Calculated properties

| formula | symmetry | case | theory | remark | result | measured |
|---|---|---|---|---|---|---|
| Zn5TeSe4 | I-4m2 | - | DFT (r2SCAN) | - | percent change of axes for 1 percent of volume (a) 0.33; percent change of axes for 1 percent of volume (c) 0.34 | - |
| rhombohedral O2 Rb1 Yb1 | R3̄m, #166 | - | DFT (r2SCAN) | - | energy above hull 0.0 meV/atom; cohesive energy 4.82 eV/atom; density 7.35 g/cm³; formation energy with spin-orbit coupling -2.739 eV/atom | density 7.4 g/cm³ |
| cubic Mn1 Rh2 Se4 | Fd3̄m, #227 | - | r2SCAN and HSE06 | - | highest polar longitudinal frequency 258 cm-1 | - |
| ZrTiO4 | I41/a | - | DFT (r2SCAN) | - | strongest infrared line 583 cm-1; strongest infrared line's intensity 3290 km/mol; total infrared intensity 8758 km/mol; highest polar longitudinal frequency 839 cm-1 | - |
| LaMg2TaN4 | Pmn21 | electrons | r2SCAN + SOC | - | Seebeck coefficient at 600 K (doping 1e+18 per cm³) -512 μV/K; Seebeck coefficient at 600 K (doping 1e+19 per cm³) -316 μV/K; Seebeck coefficient at 600 K (doping 1e+20 per cm³) -138 μV/K; Seebeck coefficient at 600 K (doping 1e+21 per cm³) -55 μV/K | - |
| PdPtF6 | R-3 | at 600 K | DFT (r2SCAN) | - | lattice thermal conductivity within one 100 nm grain (a) 3.1 W/(m K); lattice thermal conductivity within one 100 nm grain (b) 3.1 W/(m K); lattice thermal conductivity within one 100 nm grain (c) 4.3 W/(m K) | - |
| trigonal Ag1 Pd2 S3 | P3̄m1, #164 | T = 300 K | DFT (r2SCAN) | - | median free path (heat carriers) 7.9 nm; median speed (heat carriers) 1.7 km/s; median lifetime (heat carriers) 4.9 ps | - |
| double perovskite Nd₂CoMnO₆ | - | - | r2SCAN+U | - | rms displacement along one axis at 298 K (Nd) 0.068 Å; rms displacement along one axis at 298 K (Co) 0.063 Å; rms displacement along one axis at 298 K (Mn) 0.055 Å; rms displacement along one axis at 298 K (O) 0.078 Å | - |
| monoclinic B1 Cr1 F5 | C2/c, #15 | - | hybrid DFT (HSE06) | - | electronic permittivity 1.87; refractive index 1.37; birefringence 0.044; reflectance below the gap 0.024; electronic polarisability 5.17 Å³ per formula unit | - |
| orthorhombic Cu1 In1 S1 Se1 | I2₁2₁2₁, #24 | - | r2SCAN + SOC | The undoped crystal's own electrons and holes change the coefficient by 10 μV/K or more up to 10¹⁸ per cm³ at 300 K, up to 10¹⁹ at 600 K and up to 10²⁰ at 900 K, and the second set's often at heavier doping and lower temperature too. Those values, of which some even have their sign reversed, hang on the gap, and on giving electrons and holes the same relaxation time. r2SCAN usually makes a gap too narrow. HSE06 gives these bands a gap of 0.97 eV | undoped carriers of each sign (300 K) 7.8e+16 per cm³; undoped carriers of each sign (600 K) 1.8e+18 per cm³; undoped carriers of each sign (900 K) 7.5e+18 per cm³ | - |
| orthorhombic Ge1 Na1 O4 Y1 | Pnma, #62 | T = 600 K | DFT (r2SCAN) | - | lattice thermal conductivity within one 100 nm grain (a) 2.0 W/(m K); lattice thermal conductivity within one 100 nm grain (b) 2.6 W/(m K); lattice thermal conductivity within one 100 nm grain (c) 2.1 W/(m K) | - |
| orthorhombic In1 Sb1 Se3 | Cmc2₁, #36 | - | r2SCAN + SOC | The undoped crystal's own electrons and holes change the coefficient by 10 μV/K or more up to 10¹⁸ per cm³ at 600 K and up to 10¹⁹ at 900 K, and the second set's often at heavier doping and lower temperature too. Those values, of which some even have their sign reversed, hang on the gap, and on giving electrons and holes the same relaxation time. r2SCAN usually makes a gap too narrow. HSE06 gives these bands a gap of 0.58 eV | undoped conductivity over relaxation time (c, 300 K) 0.00056 ×10¹⁸ per Ω m s; undoped conductivity over relaxation time (c, 600 K) 0.077 ×10¹⁸ per Ω m s; undoped conductivity over relaxation time (c, 900 K) 0.54 ×10¹⁸ per Ω m s | - |